Cu3Au-type Pt3In, Cd at the Pt position (Cd_{Pt}), 1 of 24 replaced | SOGGA | energy of substitution -0.04 eV
Ag5PO4Se in P4/nmm, Si at the P position (Si_{P}), 1 of 4 replaced | r²SCAN | energy of substitution 0.39 eV
HfSe3 in P2_1/m, Te at the Se position (Te_{Se}) (site 2 of 3), 1 of 24 replaced | rVV10 | energy of substitution 0.47 eV
Ca2ScAg3 in P4/mmm, In at the Ag position (In_{Ag}) (14-fold site), 1 of 12 replaced | r2SCAN+D3(BJ)-ATM | energy of substitution -0.44 eV
BaPtAs2O8 in P-3, Sb substituting for As, 1 in 6 | GGA-PBEsol | energy of substitution 0.59 eV
RuAl2 in Fddd, O at the Al position (O_{Al}), 1 of 16 replaced | r²SCAN | energy of substitution 1.97 eV
BaCu6SeTe6 in P2, Sb at the Te position (Sb_{Te}) (site 2 of 4), 1 of 12 replaced | r2SCAN+SOC (remark: doubtful: it includes the strain energy of another functional's geometry) | energy of substitution 0.80 eV
β-ZnP2 in P21/c, Be substituting for P (site 1 of 4), 1 in 32 | HSE (remark: doubtful) | energy of substitution 2.00 eV